First-principles data

PBEsol run on Al1 As2 B1 in P3m1, Be dopant on an Al site, 1-in-9 replacement finished: calculated gap between filled and empty levels = 0.000 eV
PET-OMat-S (machine-learned potential) run on VTiCN in R3m finished: volume = 9.4 Å³ per atom
PBE+D3(BJ) run on Hf1 Te2 in P6_3mc finished: lattice constant a = 3.883 Å, lattice constant c = 13.41 Å, density = 8.227 g/cm³, mean distance to the nearest neighbour = 2.871 Å, mean spacing of the layers = 6.704 Å
PBEsol run on LaYS3 in P3m1, (11-20) surface, 6.7 Å film finished: ionization potential = 4.37 eV
rev-vdW-DF2 run on Ge7 Si1 Sn4 in P3m1, neutral antisite Ge on the Sn sublattice (site 1 of 4), relative to the pure elements, supercell of 36 atoms (remark: doubtful: it includes the strain energy of another functional's geometry) finished: defect formation energy = -0.21 eV
LDA run on 1T-Sc2CCl2 in P-3m1, sheet, 2 layers finished: cleavage energy = 0.11 J/m²
r2SCAN run on Co1 Si1 Ti1 in Pnma (remark: doubtful: it includes the strain energy of another functional's geometry) finished: energy of formation = -0.77 eV per atom
PBEsol run on cubic perovskite KMgF3, Ag dopant on a K site, 1-in-7 replacement finished: calculated widest gap near the Fermi level = 4.335 eV, calculated gap between filled and empty levels = 4.335 eV